Calculated properties

crystal & symmetry & system & theory & remark & result \\
\hline
alpha-cristobalite SiO₂ (101) surface carrying 4.9 × 10¹⁴ single silanols/cm² & - & band of the Si-O stretch of O bonded to Hf and Si (mixed with the Hf-O stretch of O bonded to Hf and Si; one mode per cell) at the reacting site before the step Hf-O-H* + HfCl4 → Hf-O-HfCl3* + HCl (earlier: HfCl4 binds at O-H and loses Cl as HCl, then H2O replaces the grafted group's Cl with OH, releasing HCl (three times)), 1.6 nm² cell & DFT (PBEsol) & such values missed their lab check in r2SCAN+rVV10 & harmonic wavenumber 1037 cm-1 \\
monoclinic HfO₂ & P2₁/c, No. 14 & oxygen–hydrogen complex (Oᵢ–Hᵢ), charge -1, C1 symmetry, local vibrational mode: the 3rd highest of 3, a bend or wag of H across its bond to O & PBEsol at r²SCAN's lattice & may lie within the host's longitudinal optical band & harmonic wavenumber 840 cm-1 \\
Si(100)-(2×1):H,OH (one of each per dimer, OH at the same end of every dimer in a row) & - & band of the antisymmetric C-H stretch of CH3 bonded to N (the lower in wavenumber of 2 such; 4 modes per cell) at the reacting site after the step O-H* + Hf(NEtMe)4 → O-Hf(NEtMe)3* + HNEtMe, 1.2 nm² cell & r²SCAN+rVV10 & the product may have lower forms & harmonic wavenumber (intensity-weighted mean) 2995 cm-1; anharmonic wavenumber (Morse estimate) 2864 cm-1; harmonic wavenumber with D in place of H 2218 cm-1 \\
(0001) surface of β-Si₃N₄ bearing 6.0 NH₂ and 6.0 NH per square nanometer & - & band of the N-H stretch of hydrogen-bonded NH2 bonded to two Si (the higher in wavenumber of 2 such; one mode per cell) at the reacting site after the step N-H* + MoF6 → N-MoF5* + HF, 1.5 nm² cell & r²SCAN+rVV10 & such values missed their lab check in r2SCAN+rVV10; the product may have lower forms & harmonic wavenumber 3005 cm-1; harmonic wavenumber with D in place of H 2195 cm-1 \\
hydroxylated α-Al2O3(0001), with 15.3 bridging OH per nm² & - & band of the bend of OH bonded to two Al (the 2nd highest in wavenumber of 4 such; 2 modes per cell) at the reacting site before the step O-H* + SiMe3Cl → O-SiMe3* + HCl, 1.4 nm² cell & r²SCAN+rVV10 & such values missed their lab check in r2SCAN+rVV10 & harmonic wavenumber (intensity-weighted mean) 917 cm-1; harmonic wavenumber with D in place of H 694 cm-1 \\
H-covered Ge(001)-2×1, with its top layer of Si & - & band of the bend of H bonded to two Si (the lower in wavenumber of 2 such; one mode per cell) at the reacting site after the step H* + H* → H2(g) (with both atoms from the first of two neighbouring top atoms that aren't dimerised (SiH-H and SiH-H); each site atom also has an outer H), 2.6 nm² cell & rev-vdW-DF2 & the product may have lower forms & harmonic wavenumber 535 cm-1 \\
4H-SiC & P63mc & O on C's site next to interstitial H, 4H polytype, charge -1, C1 symmetry, local vibrational mode: the 3rd highest of 4, a bend or wag of H across its bonds to Si and Si & HSE06 at r²SCAN's lattice & - & harmonic wavenumber 1234 cm-1 \\
gaseous MgH2⁺ & - & doublet, in loosely held pieces, cation of: magnesium dihydride & ωB97X-D3(BJ) & - & harmonic wavenumber (mode 1 of 3 in ascending order) 337 cm-1; harmonic wavenumber (mode 2 of 3 in ascending order) 502 cm-1; harmonic wavenumber (mode 3 of 3 in ascending order) 4277 cm-1 \\